compound  functional  remark  result
largely disordered Ca3Hf/a-ZrO2 interface, with 2 O/nm² at the interface  DFT-r2SCAN  a learned potential made the glass; this method failed its lab check  effective work function 3.541 eV
monolayer BiOBr on In(101)  r²SCAN+rVV10  -  unrelaxed work of separation 0.301 J/m²; spacing 3.403 Å; work function of the contact 3.937 eV; change of vacuum level on adding the sheet 0.477 eV